Computed values

ωB97X-D3(BJ) gives gaseous SeO2Br2⁺ (doublet, cation of: dibromodioxoselenium) (remark: the ion is at best metastable) a lowest Hirshfeld spin population on one O atom of 0.00, a highest Hirshfeld spin population on one O atom of 0.82, a lowest Hirshfeld spin population on one Br atom of 0.00 and a highest Hirshfeld spin population on one Br atom of 0.16.
ωB97X-D3(BJ) predicts that gaseous CrO2H2⁺ (doublet, rearranged, cation of: dihydridodioxochromium) has a lowest Hirshfeld spin population on one O atom of -0.15, a highest Hirshfeld spin population on one O atom of 0.05, a lowest Hirshfeld spin population on one H atom of -0.03 and a highest Hirshfeld spin population on one H atom of 0.00.